amorphous SiO2 surface bearing 4.1 OH groups per nm², reaction O-H* + Ru(EtCp)2 → O-Ru(EtCp)* + EtCpH (Ru(EtCp)2 = bis(ethylcyclopentadienyl)ruthenium) at a full inhibitor layer of butanoic acid (bound by nPrCOOH + OH* → C4H7O2* + H2O; 3.4 per nm²), less one molecule per cell,, 1.45 nm² of surface per supercell | ωB97M-V//r2SCAN+rVV10 (remark: not checked against measurements; an unconfirmed saddle; one patch of a glass that a learned potential made; the slab has a lower form) | ΔE_TS (vs. separated reactants): 1.34 eV | transition-state energy relative to the adsorbed state: 2.25 eV
low-k organosilicate glass (SiCOH) with a 1:3 CH3:Si ratio (Si30C10O55H30 supercell), reaction Si-CH3 + HF → Si-F + CH4 of one molecule with one Si-CH3 bond, attack on Si bonded to 3 O and 1 C, cleaving one 1.84 Å bond to C that carries 3 H and 1 Si, at 110°, 111° and 112° to that bond, site chosen for low TS energy | r2SCAN on r2SCAN+rVV10 geometries (remark: barely checked against measurements; the glass is a bond-switching model; probably about 0.2 eV too low, to judge by coupled cluster on molecules) | transition-state energy relative to the gas-phase molecule and pristine glass: 1.34 eV | activation energy E_a from the lowest-energy pre-reaction state at the bond: 1.65 eV
bare W(110), reaction Hf(NO3)4 → HfN4O12* (with its ring open) at a full inhibitor layer of acetic acid (bound by AcOH → C2H3O2* + ½ H2; 7.4 per nm²), less one molecule per cell,, 1.48 nm² cell | rev-vdW-DF2//r2SCAN+rVV10 (remark: not checked against measurements; a higher saddle may lie on the way; an unconfirmed saddle; the inhibitors move aside, over an unknown barrier) | ΔE_TS (vs. separated reactants): -1.01 eV
bare Cu(111) surface, reaction HfCp2Cl2 → Hf(C5H5)2Cl* + Cl* (HfCp2Cl2 = dichlorobis(cyclopentadienyl)hafnium) at a full inhibitor layer of butanethiol (bound by BuSH → C4H9S* + ½ H2; 6.1 per nm²), less one molecule per cell,, 1.48 nm² of surface per supercell | optB88-vdW//r2SCAN+rVV10 (remark: not checked against measurements; a surface atom is drawn up, over an unknown barrier; an unconfirmed saddle; its electronic state is in doubt; the inhibitors move aside, over an unknown barrier) | ΔE_TS (vs. separated reactants): 1.44 eV | transition-state energy relative to the adsorbed state: 2.27 eV | E_TS(inhibited) − E_TS(uninhibited), each at its best site: 1.78 eV
amorphous HfO2 with 6.7 OH per nm², reaction O-H* + MoO2Cl2 → O-MoO2Cl* + HCl at a full inhibitor layer of butylphosphonic acid (bound by BuPO3H2 + OH* → PC4H10O3* + H2O; 3.3 per nm²), less one molecule per cell,, 1.19 nm² cell | optB88-vdW//r2SCAN+rVV10 (remark: not checked against measurements; one patch of a glass that a learned potential made) | ΔE_TS (vs. separated reactants): -0.22 eV | transition-state energy relative to the adsorbed state: 0.85 eV | E_TS(inhibited) − E_TS(uninhibited), each at its best site: 0.75 eV | final-state energy with products adsorbed, relative to reactants at infinite separation: -0.52 eV | overall energy change of reaction from isolated reactants to isolated products: -0.45 eV
β-Si3N4(0001) with surface group densities of 6.0 nm⁻² (OH) and 6.0 nm⁻² (NH), reaction N-H* + Hf(NMe2)4 → N-Hf(NMe2)3* + HNMe2 (Hf(NMe2)4 = tetrakis(dimethylamido)hafnium) at a full inhibitor layer of (dimethylamino)trimethylsilane (bound by SiMe3(NMe2) + H* → SiC3H9* + C2H7N; 2.0 per nm²), less one molecule per cell,, 1.50 nm² of surface per supercell | ωB97M-V//r2SCAN+rVV10 (remark: not checked against measurements; an unconfirmed saddle; other bonds change too; the slab has a lower form) | ΔE_TS (vs. separated reactants): 0.01 eV | transition-state energy relative to the adsorbed state: 1.42 eV | E_TS(inhibited) − E_TS(uninhibited), each at its best site: 0.41 eV
bare TiN(100) surface, reaction Ru(dmbd)(CO)3 → Ru(CO)3* + dmbd* (Ru(dmbd)(CO)3 = tricarbonyl(2,3-dimethylbutadiene)ruthenium) at a full inhibitor layer of acetylacetone (enol) (bound by Hacac → C5H7O2* + ½ H2; 3.4 per nm²), 1.78 nm² of surface per supercell | r2SCAN+rVV10 (remark: not checked against measurements; from a constrained structure, not a true saddle) | ΔE_TS (vs. separated reactants): 5.75 eV | E_TS(inhibited) − E_TS(uninhibited), each at its best site: 6.81 eV
bare Ru(0001), reaction [C4H9N]H* + HfCl4 → [C4H9N]HfCl3* + HCl at a full inhibitor layer of butylamine (bound by BuNH2 → C4H10N* + ½ H2; 2.5 per nm²), 1.57 nm² cell | r2SCAN+rVV10 (remark: not checked against measurements; from a constrained structure, not a true saddle; the products lie above the transition state) | ΔE_TS (vs. separated reactants): 0.67 eV
hydroxylated wurtzite ZnO(0001), with 5.6 bridging OH per nm², reaction O-H* + MoO2Cl2 → O-MoO2Cl* + HCl (first ligand exchange), 1.08 nm² cell | HSE06-D3(BJ)//r2SCAN+rVV10 (remark: r2SCAN+rVV10 missed its lab check on barriers; a higher saddle may lie on the way; the polar slab has an unscreened field) | relative energy of the transition state (zero = separated reactants): -1.82 eV | reverse barrier from the adsorbed products: 0.30 eV
amorphous Al2O3 surface bearing 7.2 OH groups per nm², reaction O-[C3H9Si]* + MoO2Br2 → O-MoO2Br* + [C3H9Si]Br at a full inhibitor layer of (dimethylamino)trimethylsilane (bound by SiMe3(NMe2) + H* → SiC3H9* + C2H7N; 2.7 per nm²), less one molecule per cell,, 1.11 nm² of surface per supercell | ωB97M-V//r2SCAN+rVV10 (remark: not checked against measurements; one patch of a glass that a learned potential made; the slab has a lower form) | ΔE_TS (vs. separated reactants): 0.05 eV | transition-state energy relative to the adsorbed state: 1.48 eV | final-state energy with products adsorbed, relative to reactants at infinite separation: -0.97 eV | overall energy change of reaction from isolated reactants to isolated products: -0.35 eV
fluorosilicate glass (SiOF) with 7% F (modelled as Si36F8O68), reaction Si-F + H2O → Si-OH + HF of one molecule with one Si-F bond, at one 1.58 Å bond picked for a low product, with the attacked Si bonded to 1 F and 3 O, and the leaving F to 1 Si | r2SCAN+rVV10 (remark: barely checked against measurements; the glass is a bond-switching model; probably about 0.2 eV too low, to judge by coupled cluster on molecules) | transition-state energy relative to the gas-phase molecule and pristine glass: 0.95 eV | activation energy E_a from the lowest-energy pre-reaction state at the bond: 1.52 eV
a-SiCN:H (39 at.% H, Si36N22C28H54), reaction Si-N + CH3OH → Si-OCH3 + H-N of one molecule with one Si-N bond, at one 1.77 Å bond chosen for its low-energy transition state, attacked Si coordinated by 2 N and 2 C, leaving N by 1 H and 2 Si at 116° and 118° to that bond | PBE0-D3(BJ) on r2SCAN+rVV10 geometries (remark: barely checked against measurements; the glass is a bond-switching model; probably about 0.2 eV too low, to judge by coupled cluster on molecules; the attacked bond doesn't fully break) | transition-state energy relative to the gas-phase molecule and pristine glass: 0.38 eV | activation energy E_a from the lowest-energy pre-reaction state at the bond: 0.94 eV